{"compound": "InSn3C3N", "space_group": "Pm", "method": "PBEsol", "reciprocal of the direction-averaged inverse hole effective mass [m_e]": 0.195, "Hill-averaged shear modulus GH [GPa]": 80.04, "E_VRH [GPa]": 200.5, "Poisson's ratio (Hill)": 0.252, "empirical Vickers hardness estimate [GPa]": 12.09}